formula & symmetry & system & method & remark & result \\
\hline
NbNi2Cu3Al2 & P3m1 & - & r2SCAN & - & density of states within about 0.2 eV of the Fermi level 0.478 states/eV per atom \\
Sn$_{2}$Ir$_{2}$La & No. 139 & - & optB86b-vdW & - & density of states within about 0.2 eV of the Fermi level 0.449 states/eV per atom \\
TaRhCo2 & P4/mmm & -1% biaxial strain in the (100) plane & revTPSS & - & density of states within about 0.2 eV of the Fermi level 0.732 states/eV per atom; mean Fermi velocity 3.302 10⁵ m/s \\
NiMoNb$_{2}$ & No. 225 & - & LDA & - & density of states within about 0.2 eV of the Fermi level 1.181 states/eV per atom; mean Fermi velocity 3.272 10⁵ m/s \\
Zr$_{4}$C$_{2}$PSe & No. 187 & cell parameters taken from Ti$_{4}$C$_{2}$PSe & BEEF-vdW & - & density of states within about 0.2 eV of the Fermi level 0.341 states/eV per atom \\
TiSTe & No. 156 & +1.2% isotropic strain within the (0001) plane & rev-vdW-DF2 & - & density of states within about 0.2 eV of the Fermi level 0.469 states/eV per atom; energy relative to the unstrained cell 1.745 meV/atom; mean in-plane stress, positive in tension 1.271 GPa \\
Y$_{4}$SeTe$_{2}$ & No. 166 & - & HSE06 & - & density of states within about 0.2 eV of the Fermi level 0.740 states/eV per atom \\
AlCo$_{7}$ & No. 225 & - & SCAN & - & density of states within about 0.2 eV of the Fermi level 0.612 states/eV per atom; spin polarisation near the Fermi level -37.45 %; largest spin moment on one atom 1.642 μB \\
Co3Pt2 & P-3m1 & +1.5% biaxial strain in the (0001) plane, other dimensions held & SOGGA11 & - & density of states within about 0.2 eV of the Fermi level 1.138 states/eV per atom; spin polarisation near the Fermi level -41.18 %; largest spin moment on one atom 1.889 μB; energy relative to the unstrained cell 8.989 meV/atom; mean in-plane stress, positive in tension 7.336 GPa \\
CuNi$_{2}$Ru$_{3}$ & No. 99 & -0.75% isotropic strain within the (001) plane & PBEsol & - & density of states within about 0.2 eV of the Fermi level 1.210 states/eV per atom; energy relative to the unstrained cell 1.319 meV/atom; mean in-plane stress, positive in tension -2.267 GPa \\
Ga$_{2}$Cu$_{2}$Ca$_{2}$Ba & No. 166 & - & SCAN+rVV10 & - & density of states within about 0.2 eV of the Fermi level 0.710 states/eV per atom \\
Ni$_{3}$In$_{2}$As & No. 166 & - & r2SCAN & - & density of states within about 0.2 eV of the Fermi level 0.436 states/eV per atom \\
AlFe$_{2}$BiO$_{6}$ & No. 123 & - & PBEsol & - & density of states within about 0.2 eV of the Fermi level 0.465 states/eV per atom; spin polarisation near the Fermi level -41.76 %; largest spin moment on one atom 2.416 μB \\
CuRh & No. 221 & - & r2SCAN & - & density of states within about 0.2 eV of the Fermi level 0.770 states/eV per atom; mean Fermi velocity 4.437 10⁵ m/s; spin polarisation near the Fermi level -63.20 %; largest spin moment on one atom 0.982 μB \\
Au2Ni2In2BiSb & Pm & - & PBEsol & - & density of states within about 0.2 eV of the Fermi level 0.519 states/eV per atom \\
MoPt2Se6 & C2/m & - & MGGAC & - & density of states within about 0.2 eV of the Fermi level 0.251 states/eV per atom; spin polarisation near the Fermi level 74.15 %; largest spin moment on one atom 1.937 μB \\
Mn$_{3}$CrHf$_{2}$ & No. 166 & - & PBEsol & - & density of states within about 0.2 eV of the Fermi level 0.976 states/eV per atom; spin polarisation near the Fermi level 34.80 %; largest spin moment on one atom 0.853 μB \\
Li8Si & I4/mmm & - & HSE06 & - & density of states within about 0.2 eV of the Fermi level 0.241 states/eV per atom \\
Al$_{5}$Ag$_{2}$Ti & No. 139 & cell parameters taken from TiCo$_{2}$Al$_{5}$ & vdW-DF-cx & - & density of states within about 0.2 eV of the Fermi level 0.383 states/eV per atom \\
CuAg$_{7}$ & No. 225 & - & HSE06 & - & density of states within about 0.2 eV of the Fermi level 0.249 states/eV per atom \\
Sn$_{2}$V & No. 181 & - & PBEsol & - & density of states within about 0.2 eV of the Fermi level 0.736 states/eV per atom; spin polarisation near the Fermi level 28.02 %; largest spin moment on one atom 0.435 μB \\
Cu$_{2}$LaAs$_{2}$ & No. 164 & - & HSE06 & - & density of states within about 0.2 eV of the Fermi level 0.449 states/eV per atom \\
Ni$_{4}$Pt & No. 87 & +0.8% isotropic strain within the (001) plane & LDA & - & density of states within about 0.2 eV of the Fermi level 1.582 states/eV per atom; spin polarisation near the Fermi level -71.55 %; largest spin moment on one atom 0.621 μB \\
D022 ZrAl3 & I4/mmm & - & LDA (VWN) & - & density of states within about 0.2 eV of the Fermi level 0.351 states/eV per atom; mean Fermi velocity 5.830 10⁵ m/s \\
Al$_{2}$CuMo & No. 123 & - & WC & - & density of states within about 0.2 eV of the Fermi level 0.674 states/eV per atom; mean Fermi velocity 3.132 10⁵ m/s \\
Pd$_{3}$CuSr$_{2}$P$_{4}$ & No. 115 & +3% biaxial strain in (001), no Poisson relaxation & revTPSS & doubtful & density of states within about 0.2 eV of the Fermi level 0.404 states/eV per atom \\
TiOsFeAl & F-43m & +3.6% biaxial strain in the (001) plane, other dimensions held & r2SCAN & doubtful: the cells may be in different spin or electronic states, so their differences needn't come from the stated change & density of states within about 0.2 eV of the Fermi level 0.959 states/eV per atom; largest spin moment on one atom 2.373 μB; mean in-plane stress, positive in tension 8.605 GPa \\
Ni$_{2}$CoV$_{2}$Si$_{4}$ & No. 156 & - & MGGAC & - & density of states within about 0.2 eV of the Fermi level 0.422 states/eV per atom; spin polarisation near the Fermi level 39.78 %; largest spin moment on one atom 0.863 μB \\
B11 AuTi & - & +3% biaxial strain in (110), no Poisson relaxation & AM05 & - & density of states within about 0.2 eV of the Fermi level 0.550 states/eV per atom; mean Fermi velocity 3.883 10⁵ m/s; energy relative to the unstrained cell 32.71 meV/atom; mean in-plane stress, positive in tension 9.724 GPa \\
Hf4IrRhCo2 & Amm2 & - & r2SCAN & - & density of states within about 0.2 eV of the Fermi level 0.422 states/eV per atom \\
In$_{5}$MnYb & No. 123 & - & v2-sregTM & 4f moments left out & density of states within about 0.2 eV of the Fermi level 0.458 states/eV per atom; largest spin moment on one atom 3.366 μB \\
AlVLa$_{2}$O$_{6}$ & No. 123 & - & LDA & - & density of states within about 0.2 eV of the Fermi level 0.202 states/eV per atom; spin polarisation near the Fermi level 98.69 %; largest spin moment on one atom 1.878 μB \\